Computed values

PBEsol+DMFT predicts that a Cs1 F6 Fe1 Ga1(11-20) slab (P312) (8.1 Å thick layer) has a largest paramagnetic-state d-shell local moment at long times of 3.926 μ_B and a largest instantaneous d-shell magnetic moment of 3.935 μ_B. PBEsol+DMFT predicts that a neutral O vacancy in ScMnAsO (P4/nmm) (32-atom cell) has a largest paramagnetic-state d-shell local moment at long times of 3.429 μ_B and a largest instantaneous d-shell magnetic moment of 3.608 μ_B. PBEsol+DMFT predicts that the Al_Ni defect (next to 9 Ni and 3 Pd) in Ni4 Pd1 Pt2 (R3m) (6.25% Al-doped) has a largest paramagnetic-state d-shell local moment at long times of 0.556 μ_B and a largest instantaneous d-shell magnetic moment of 1.064 μ_B. PBEsol+DMFT gives the (101) surface of YMnGe (P4/nmm) (10.3 Å film) a largest paramagnetic-state d-shell local moment at long times of 2.521 μ_B and a largest instantaneous d-shell magnetic moment of 2.980 μ_B. PBEsol+DMFT predicts that the V_Ba^× defect in Ba2 La1 O6 Ru1 (P-1) (30-atom supercell) (remark: not the ground state) has a largest paramagnetic-state d-shell local moment at long times of 2.234 μ_B and a largest instantaneous d-shell magnetic moment of 2.587 μ_B. PBEsol+DMFT predicts that Mn2CoNi5 (P4/mmm) has a largest paramagnetic-state d-shell local moment at long times of 3.450 μ_B and a largest instantaneous d-shell magnetic moment of 3.627 μ_B. PBEsol+DMFT gives Mo3Rh (Pm-3n) a largest paramagnetic-state d-shell local moment at long times of 0.141 μ_B, a largest instantaneous d-shell magnetic moment of 1.782 μ_B and a quasiparticle mass enhancement of 1.167. PBEsol+DMFT gives the Pb_Ga defect in Cr2GaC MAX phase (25% Pb-doped) a largest paramagnetic-state d-shell local moment at long times of 0.506 μ_B and a largest instantaneous d-shell magnetic moment of 2.007 μ_B. PBEsol+DMFT gives a Co1 Cu2 Pt2(10-11) slab (R-3m) (4.6 Å thick layer) a largest paramagnetic-state d-shell local moment at long times of 1.684 μ_B, a largest instantaneous d-shell magnetic moment of 1.960 μ_B and a quasiparticle mass enhancement of 3.434. PBEsol+DMFT gives H substituting for O (site 3 of 3) in Ta2Cr2O11 (R-3m) (1 in 22) a largest paramagnetic-state d-shell local moment at long times of 1.033 μ_B and a largest instantaneous d-shell magnetic moment of 1.847 μ_B. PBEsol+DMFT gives N substituting for O (4-fold site) in Mn2Sb2O7 (Fd-3m) (1 in 28) (remark: not the ground state) a largest paramagnetic-state d-shell local moment at long times of 4.897 μ_B and a largest instantaneous d-shell magnetic moment of 4.907 μ_B. PBEsol+DMFT gives A15 Nb3Ge (Pm-3n) a largest paramagnetic-state d-shell local moment at long times of 0.165 μ_B and a largest instantaneous d-shell magnetic moment of 1.729 μ_B. PBEsol+DMFT gives Co2 Ni1 O4 (I4_1/amd) a largest paramagnetic-state d-shell local moment at long times of 1.890 μ_B and a largest instantaneous d-shell magnetic moment of 1.939 μ_B. PBEsol+DMFT gives the C_i^× defect in Au5 Cu1 Mn1 (P4/mmm) (28-atom supercell) a largest paramagnetic-state d-shell local moment at long times of 3.979 μ_B and a largest instantaneous d-shell magnetic moment of 4.051 μ_B. PBEsol+DMFT gives the Cr_Mn defect (next to 4 Co and 4 Mn) in Hg2CuTi-type Mn2CoGa (substitution level 1/16) a largest paramagnetic-state d-shell local moment at long times of 2.616 μ_B and a largest instantaneous d-shell magnetic moment of 3.002 μ_B. PBEsol+DMFT gives the (10-10) surface of Mg4Rh2PtAu (R-3m) (3.8 Å film) a largest paramagnetic-state d-shell local moment at long times of 0.095 μ_B, a largest instantaneous d-shell magnetic moment of 0.985 μ_B and a quasiparticle mass enhancement of 1.101. PBEsol+DMFT predicts that the V_O^× defect in Mn1 O6 Sr1 Te1 (P312) (27-atom supercell) has a largest paramagnetic-state d-shell local moment at long times of 3.080 μ_B and a largest instantaneous d-shell magnetic moment of 3.280 μ_B. PBEsol+DMFT gives the In_Ge defect in inverse Heusler Mn2CoGe (substitution level 1/8) a largest paramagnetic-state d-shell local moment at long times of 2.867 μ_B and a largest instantaneous d-shell magnetic moment of 3.171 μ_B. PBEsol+DMFT predicts that Au4 Sc1 V1 (P4/mmm) has a largest paramagnetic-state d-shell local moment at long times of 2.384 μ_B and a largest instantaneous d-shell magnetic moment of 2.858 μ_B. PBEsol+DMFT gives C1 Ti3 Zn1 (R-3m) a largest paramagnetic-state d-shell local moment at long times of 0.156 μ_B, a largest instantaneous d-shell magnetic moment of 1.630 μ_B and a quasiparticle mass enhancement of 1.247. PBEsol+DMFT predicts that Co1 Ir2 (I4/mmm) has a largest paramagnetic-state d-shell local moment at long times of 0.582 μ_B, a largest instantaneous d-shell magnetic moment of 1.592 μ_B and a quasiparticle mass enhancement of 1.546. PBEsol+DMFT gives the Y_Ni^× defect (site 1 of 3) in As3 Au1 Ni4 Y2 (P-4m2) (30-atom supercell) a largest paramagnetic-state d-shell local moment at long times of 0.057 μ_B and a largest instantaneous d-shell magnetic moment of 0.984 μ_B. PBEsol+DMFT gives Ir1 Ni4 (I4/m) a largest paramagnetic-state d-shell local moment at long times of 0.174 μ_B, a largest instantaneous d-shell magnetic moment of 1.052 μ_B and a quasiparticle mass enhancement of 1.555. PBEsol+DMFT predicts that the Mo_Ta defect in S4 Ta1 Tl3 (I-43m) (substitution level 1/4) has a largest paramagnetic-state d-shell local moment at long times of 0.880 μ_B and a largest instantaneous d-shell magnetic moment of 1.842 μ_B.